Calculations on the etch step (*Si)2(*SiF)SiF + MeOH(g) → (*Si)2(*SiF)Si(OCH3) + HF(g) (MeOH replacing F) on Si(100)-(2×1):F with one F per dimer atom (simulation cell of 1.18 nm²) with rev-vdW-DF2//r2SCAN+rVV10 (remark: not checked against measurements) yield an energy change on adsorption of the intact reactant (negative if bound) of -0.51 eV, a ΔE_rxn with reactants and products at infinite separation of 0.10 eV, a final-state energy relative to the separated reactants (products still adsorbed) of -0.44 eV and a desorption energy of the gas-phase product of 0.54 eV.